DFT results

compound & symmetry & case & theory & remark & result \\
\hline
hydroxylated α-Al2O3(0001), with 15.3 bridging OH per nm² & - & O atom (in a molecule with no bond to the surface; bonded to C and Si; accepting an H bond from O; one of 3 alike) of intact adsorbed SiPh(OMe)3, coverage 0.73 per nm² & r2SCAN ΔSCF on r2SCAN+rVV10 geometries & not checked against measurements & core-level O 1s binding-energy shift (relative to O bonded to C and Si in gaseous SiPh(OMe)3) -0.33 eV; initial-state part of the O 1s shift (relative to O bonded to C and Si in gaseous SiPh(OMe)3) 0.55 eV; final-state (screening) part of the O 1s shift (relative to O bonded to C and Si in gaseous SiPh(OMe)3) -0.88 eV \\
hexagonal La2O3 & P-3m1 & hafnium at the lanthanum position paired with strontium at the lanthanum position, charge 0, on the O site with 4 La at 2.37 to 2.45 Å, atom: O with 1 Hf at 2.14 Å, 3 La at 2.58 to 2.81 Å and 1 Sr at 2.91 Å, 2.1 Å from the defect & r2SCAN ΔSCF & such values missed their lab check & O 1s binding energy shift with respect to the corresponding site in the pristine bulk 0.42 eV; O 1s core-level shift with respect to the site-averaged pristine bulk value 0.16 eV; initial-state term of ΔEB(O 1s) (defective minus perfect crystal, same site) 0.22 eV; ΔEB(O 1s) due to final-state effects (vs. the same site in the pristine host) 0.20 eV \\
a-Al2O3 on a-SiO2 & - & O atom (bonded to 3 Al at 1.79 to 1.90 Å; 3.4 Å from the defect's centre; 3.8 Å into the amorphous Al2O3 from the other interface) at an O vacancy (charge +2; 4.4 Å into the amorphous Al2O3 from the interface) in a stack & PBEsol ΔSCF on HSE06 geometries & atoms' shifts narrowly missed their lab check; one small model of the interface; includes a wider rearrangement of the stack & core-level shift (CLS) of O 1s from its mean binding energy inside the pristine (defect-free) amorphous Al2O3 1.10 eV; ΔE_init(O 1s) relative to the mean binding energy inside defect-free a-Al2O3 1.19 eV; O 1s CLS, screening part (ref. mean line inside defect-free a-Al2O3) -0.09 eV \\
amorphous In-Zn oxide (In:Zn = 1:5) & - & O atom (neighbours Zn at 1.90 Å (which has 4 O), Zn at 1.92 Å (4 O), Zn at 2.00 Å (3 O), Zn at 2.00 Å (4 O); 2.61 Å from the defect) at an O vacancy (charge 0; the missing O was bonded to 4 Zn; nearest metals Zn at 1.6 Å, Zn at 1.7 Å, Zn at 1.8 Å, Zn at 2.5 Å and In at 3.0 Å) & r2SCAN ΔSCF & not checked against measurements; a learned potential made the glass; it may ionize in a larger cell & core-electron binding energy shift ΔCEBE of O 1s from the O mean in the defect-free film 0.16 eV \\
bare monoclinic ZrO2(-111) & - & O atom (bonded to C, and to Zr of the surface) of intact adsorbed CF3COOH, coverage 0.75 per nm² & HSE06 ΔSCF on r2SCAN+rVV10 geometries & not checked against measurements; at best metastable, as a reacted form is lower; a bond of the surface opens & ΔBE(O 1s) vs. O bonded to C in CF3COOH(g) -3.05 eV \\
a-SiO2/a-InGaZnO4 stack (model 2) & - & O atom (bonded to 1 Ga at 1.93 Å, 1 Zn at 2.07 Å and 2 In at 2.14 to 2.31 Å; 3.2 Å from the defect's centre; 3.2 Å into the amorphous InGaZnO4 from the interface) at an O vacancy with added Cl (charge +1; 6.4 Å into the amorphous InGaZnO4 from the interface) in a stack & r2SCAN ΔSCF on HSE06 geometries & atoms' shifts narrowly missed their lab check; one small model of the interface; includes a wider rearrangement of the stack & ΔEB(O 1s) relative to the same atom in the defect-free system 1.12 eV \\
amorphous form of In2O3 & - & O atom (of a hydroxyl; neighbours In at 2.20 Å (which has 5 O), In at 2.27 Å (4 O), In at 2.27 Å (6 O); H at 1.028 Å; 1.03 Å from the defect) at interstitial H (charge -1; as a hydroxyl; nearest metals In at 2.5 Å, In at 2.6 Å, In at 2.8 Å, In at 2.9 Å and In at 3.3 Å) & LAK ΔSCF on r2SCAN geometries & a learned potential made the glass; it may ionize in a larger cell; metals trap two of the electrons, and in HSE06 such forms are almost never as stable as charge +1; without the cell's charged background, about 0.2 eV higher per unit of positive charge & core-electron binding energy shift ΔCEBE of O 1s from the O mean in the defect-free film 0.91 eV \\
amorphous ternary oxide containing indium and gallium in a mole ratio of 1 to 2 & - & O atom (neighbours Ga at 1.81 Å (which has 4 O), Ga at 1.83 Å (4 O), Ga at 2.04 Å (4 O); 2.42 Å from the defect) at an O vacancy holding two H (charge 0; as two H on metals; the missing O was bonded to 1 In and 2 Ga; nearest metals Ga at 2.0 Å, Ga at 2.2 Å, In at 2.3 Å, Ga at 2.8 Å and Ga at 3.5 Å) & LAK ΔSCF on r2SCAN geometries & not checked against measurements; a learned potential made the glass & core-electron binding energy shift ΔCEBE of O 1s from the O mean in the defect-free film 0.06 eV \\
amorphous mixed oxide of indium, gallium and zinc in the atomic proportions 5:1:3 & - & O atom (of those within 4 Å) whose 1s level changes most at interstitial H (charge -1) & r2SCAN ΔSCF & not checked against measurements; a learned potential made the glass; without the cell's charged background, about 0.2 eV higher per unit of positive charge; some sites include a lasting rearrangement of the glass; most sites probably have a lower form & average O 1s chemical shift from the mean oxygen binding energy in the defect-free film (24 sites) -0.38 eV; lowest of 24 site-resolved oxygen 1s binding-energy shifts, with the oxygen mean in the defect-free film taken as zero -0.94 eV; shift in O 1s core-electron binding energy (ΔCEBE) from the O average of the film without defects, maximum of 24 sites 0.43 eV; O 1s core-level binding energy shift relative to the O average in the defect-free film, averaged over the 3 sites bonded to 2 In and 1 Zn -0.66 eV; O 1s core-level binding energy shift relative to the O average in the defect-free film, averaged over the 5 sites bonded to 2 In and 2 Zn -0.50 eV; O 1s core-level binding energy shift relative to the O average in the defect-free film, averaged over the 3 sites bonded to 3 In and 1 Zn -0.68 eV \\
amorphous Ga2O3 & - & O atom (neighbours Ga at 1.90 Å (which has 4 O), Ga at 1.93 Å (4 O), Ga at 1.96 Å (5 O); 2.3 Å from the defect) at an O vacancy holding one H (charge +1; as H on metal; the missing O was bonded to 3 Ga; nearest metals Ga at 1.9 Å, Ga at 1.9 Å, Ga at 2.2 Å, Ga at 3.2 Å and Ga at 3.4 Å) & LAK ΔSCF on r2SCAN geometries & not checked against measurements; a learned potential made the glass; without the cell's charged background, about 0.2 eV higher per unit of positive charge & core-electron binding energy shift ΔCEBE of O 1s from the O mean in the defect-free film 0.43 eV \\
baddeleyite-type HfO2 & - & silicon at the hafnium position paired with tantalum at the hafnium position, charge -1, atom: O with 1 Ta at 2.02 Å and 2 Hf at 2.10 to 2.12 Å, 2.0 Å from the defect & PBEsol ΔSCF on r2SCAN geometries & such values missed their lab check & O 1s binding energy shift with respect to the corresponding site in the pristine bulk -0.57 eV; O 1s core-level shift with respect to the site-averaged pristine bulk value -0.33 eV \\
a-HfO2 on a-SiO2 & - & O atom (bonded to 1 Si at 1.66 Å and 2 Hf at 2.01 to 2.36 Å; 5.2 Å from the defect's centre; 1.1 Å into the amorphous HfO2 from the interface) at an O vacancy with added H (charge +3; 0.9 Å into the amorphous HfO2 from the interface) in a stack & r2SCAN ΔSCF on HSE06 geometries & atoms' shifts narrowly missed their lab check; one small model of the interface; includes a wider rearrangement of the stack; atoms move off their sites; the passivant doesn't stay bonded at the defect & ΔEB(O 1s) relative to the same atom in the defect-free system 1.26 eV \\
SiO2/Si(110) & - & O atom (bonded to 2 Si at 1.61 to 1.62 Å with an angle of 141°; 2.0 Å from the defect's centre; 1.8 Å into the amorphous SiO2 from the interface) at a Si dangling bond (backed by two O and one Si) with added F (charge 0; 1.7 Å into the amorphous SiO2 from the interface) in a stack & HSE06 ΔSCF & atoms' shifts narrowly missed their lab check; one small model of the interface & core-level shift (CLS) of O 1s from its mean binding energy inside the pristine (defect-free) amorphous SiO2 -0.42 eV \\
Si4O5N2/Si(001) & - & O atom (bonded to 2 Si at 1.61 to 1.67 Å with an angle of 168°; 4.8 Å from the defect's centre; 0.5 Å into the amorphous Si4O5N2 from the interface) at an O vacancy with added H (charge -1; 2.1 Å into the amorphous Si4O5N2 from the interface) in a stack & HSE06 ΔSCF & atoms' shifts narrowly missed their lab check; one small model of the interface & core-level shift (CLS) of O 1s from its mean binding energy inside the pristine (defect-free) amorphous Si4O5N2 -1.26 eV \\
amorphous ternary oxide containing indium and gallium in a mole ratio of 1 to 5 & - & O atom (of a hydroxyl; neighbours Ga at 1.89 Å (which has 4 O), Ga at 1.90 Å (4 O); H at 1.018 Å; 1.02 Å from the defect) at interstitial H (charge +1; as a hydroxyl; nearest metals Ga at 2.3 Å, Ga at 2.5 Å, Ga at 2.6 Å, Ga at 3.0 Å and Ga at 3.2 Å) & LAK ΔSCF on r2SCAN geometries & a learned potential made the glass; without the cell's charged background, about 0.2 eV higher per unit of positive charge & core-electron binding energy shift ΔCEBE of O 1s from the O mean in the defect-free film 1.45 eV \\
SiO2 on Si0.5Ge0.5(001) strained to Si & - & O atom (bonded to 2 Si at 1.64 to 1.66 Å with an angle of 161°; 2.6 Å from the defect's centre; 2.9 Å into the amorphous SiO2 from the interface) at an O vacancy (charge 0; 2.2 Å into the amorphous SiO2 from the interface) in a stack & r2SCAN ΔSCF on HSE06 geometries & atoms' shifts narrowly missed their lab check; one small model of the interface; the alloy is an ordered stand-in & core-level shift (CLS) of O 1s from its mean binding energy inside the pristine (defect-free) amorphous SiO2 -0.22 eV \\